Calculated properties

| compound | symmetry | case | theory | result |
|---|---|---|---|---|
| La2H2Cl3I | P3m1 | - | r2SCAN+D3(BJ) | lattice constant a 4.084 Å; lattice constant c 13.56 Å |
| Ag5Pt3 | P4/mmm | - | HSE06 | density of states within about 0.4 eV of the Fermi level 0.525 states/eV per atom |
| GaFe6Ge | P4/mmm | - | LDA | density of states within about 0.4 eV of the Fermi level 0.974 states/eV per atom; spin polarisation near the Fermi level -12.61 %; largest spin moment on one atom 2.492 μB |
| magnesium boron nitride | P4/mmm | - | r2SCAN | lattice constant a 3.085 Å; lattice constant c 7.841 Å |
| NiAs-type titanium monoselenide | P6_3/mmc | Li_{Ti} defect, 1 of 18 replaced | r2SCAN | density of states within about 0.4 eV of the Fermi level 0.732 states/eV per atom |
| PdRuYLa | F-43m | - | MACE-MPA-0 (machine-learned potential) | bulk modulus 83 GPa |
| Al8Cr | I4/mmm | - | PBEsol+DMFT | calculated band gap 0.00 eV |
| GaZr3O | Cmcm | V_{Zr} (q = 0) defect (14-fold site), supercell size: 30 atoms, reference: pure elements | r2SCAN+D3(BJ)+SOC | formation energy 2.75 eV |